Cu₂SeSO₈ (Amm2); PBE; highest spin moment of any atom: 0.640 Bohr magnetons